Calculated properties

a-InGaZnO (In:Ga:Zn = 5:1:6), O atom (bonded to 1 In and 3 Zn at 1.98 to 2.11 Å), pristine, quenched model 6 by r2SCAN with semicore states (remark: such values missed their lab check; a learned potential made the glass) → ¹⁷O C_Q -3.13 MHz
adsorbed NO on Rh(100) by detailed balance with unit sticking on rev-vdW-DF2 (remark: this method missed its lab check on binding energies) → log₁₀ of the desorption rate coefficient in s⁻¹ at 200 °C -12.1, log₁₀ of the desorption rate coefficient in s⁻¹ at 300 °C -7.2, log₁₀ of the desorption rate coefficient in s⁻¹ at 400 °C -3.7
β-Si₃N₄(0001) with 6.0 NH₂/nm² and 6.0 NH/nm², band of the antisymmetric Si-N stretch of NH bonded to two Si (2 modes per cell) at the reacting site before the step N-H* + HfBr4 → N-HfBr3* + HBr, 1.5 nm² surface cell by rev-vdW-DF2 → average interatomic distance in the bonds that stretch 1.718 angstrom
interstitial H near the Al₂O₃–InAs(001) interface (In-terminated InAs), 0.1 Å into the amorphous Al2O3 from interface 2, the lower cation-terminated (001) face of InAs against Al2O3, bonded to 1 O at charge +1, bonded to 1 O at charge -1 by HSE06 (remark: one site in one model; one charge is only metastable; includes a wider rearrangement of the stack; the H stays a proton, with its electrons on the stack's own atoms; a charge may be bound only by the small cell; an unsure charge correction; this method missed its lab check) → position of the vertical -1 → 0 level above the top of the valence band of InAs 0.37 eV, lattice relaxation energy following the vertical -1 → 0 transition 0.39 eV, total mass-weighted displacement, 0/-1 5.1 amu^½ Å
MgO, Ga-H pair (Ga_Mg–Hᵢ), charge -2, atom: O with 5 Mg at 1.90 to 2.24 Å and 1 Ga at 2.32 Å, 2.1 Å from the defect by r2SCAN → ground-state Bader charge of O -1.62 e, defect-induced change in the Bader charge on oxygen 0.05 e
bare rutile TiO2(110), ligand transfer O* + SiF4 → O-SiF3* + F*, which hands F to a top Ti atom (originally bonded to 5 O), 1.15 nm² cell by ωB97M-V//r2SCAN+rVV10 (remark: not checked against measurements; sensitive to the slab's thickness) → E_ads of the reactant prior to reaction (more negative = stronger binding) -0.69 eV, reaction energy relative to the separated reactants -1.69 eV
SiH₂Cl₂(ads) → SiHCl₂(ads) + H(ads) on Ni-terminated δ-Ni₂Si(100) (axes b < a < c), Cl-precovered at 5.7 nm⁻², supercell area of 1.05 nm² by r2SCAN+rVV10//rev-vdW-DF2 (remark: not checked against measurements; the layer rearranges into a higher form than its reference, and a lower one may exist) → reaction energy for separately adsorbed reactants and products -0.25 eV
gas-phase reaction of the N,N'-dimethylacetamidinate complex Ir(Me-amd)(CO)₂ with HCl to form IrCl(CO)₂ and N,N'-dimethylacetamidine, HMe-amd: N,N'-dimethylacetamidine, Me-amd: N,N'-dimethylacetamidinate by transition-state theory with Eckart tunneling on PW6B95-D3(BJ)//ωB97X-D3(BJ) (remark: the same calculation in ωB97M-V missed its lab check on rates; overstated, as the saddle lies below the reactants; the pair may be trapped as a complex) → log₁₀[k∞(100 °C)/(cm³ molec⁻¹ s⁻¹)] -16.1, log₁₀[k∞(200 °C)/(cm³ molec⁻¹ s⁻¹)] -15.0, log₁₀[k∞(300 °C)/(cm³ molec⁻¹ s⁻¹)] -14.8, log₁₀[k∞(400 °C)/(cm³ molec⁻¹ s⁻¹)] -14.6
gas-phase abstraction Rh(MeCp)(chd) + OH → Rh(cyclo[CH2CHCHCHCHCH])(MeCp) + H2O, chd: 1,3-cyclohexadiene by ωB97X-D3(BJ) → first product's Hirshfeld charge on rhodium 0.30 e, length of the new oxygen–hydrogen bond in the second reaction product 0.96 angstrom, Mayer bond order (MBO) of the newly formed O–H bond in the second product 1.00, Hirshfeld atomic charge of O in the second reaction product -0.33 e
clean monoclinic ZrO₂(-111) surface, S atom (in ClOS; bonded to O and Cl, and to O of the surface) of reacted SOCl2 (split into ClOS (on O and Zr) and Cl (on Zr)), 0.75 nm⁻² coverage by HSE06 ΔSCF on r2SCAN+rVV10 geometries (remark: not checked against measurements; other products may be lower; less sure, as electrons probably drifted into a level that the hole pulls down) → S 2p3/2 core-level shift relative to S bonded to O and 2 Cl in gas-phase SOCl₂ -1.64 eV
an extra Co atom in amorphous MgSiO3, charge +1, Fermi level at mid-gap, mean over cells' lowest sites by PBEsol on r2SCAN geometries (remark: not checked against measurements; a learned potential made the glass; the glass settled further in some cells) → solution energy with bulk cobalt as the reference state 2.30 eV, solution energy (atomic Co reference) -3.52 eV
Ga-site Hf near the a-HfO₂/a-InGa₃Zn₂O₈ interface, 0.7 Å into the amorphous InGa3Zn2O8 from interface 2, at a site bonded to 4 O, Fermi level at the VBM of amorphous InGa3Zn2O8, against hcp Hf and α-Ga by HSE06 (remark: one site in one model; a hybrid's energy for a metal is a doubtful reference; not checked against measurements) → formation energy (q = +1) -6.63 eV